DFT results

* CsLi$_2$P (R-3m, no. 166): r2SCAN+rVV10 density of states effective mass for electrons 0.32 mₑ, conduction-band effective DOS at 300 K 4.5e+18 cm^-3, spacing of the two lowest CBs 2.59 eV, m$_h$* 0.69 mₑ, effective hole mass for density of states calculations 1.8 mₑ, effective density of states for holes at T = 300 K 6e+19 cm^-3